Compound	Case	Functional	Remark	¹⁷O quadrupolar coupling constant C_Q [MHz]
amorphous InGaZnO4 of low density (4.75 g/cm³)	O atom (bonded to 1 In, 1 Ga and 2 Zn; 3.96 Å from the defect) at interstitial H (charge -1; as a hydroxyl; nearest metals Ga at 2.5 Å, Zn at 2.7 Å, In at 2.8 Å, In at 3.1 Å and In at 3.1 Å)	HSE06 on r2SCAN geometries	such values missed their lab check; a learned potential made the glass; metals trap two of the electrons, and in HSE06 such forms are almost never as stable as charge +1; includes a lasting rearrangement of the glass	3.38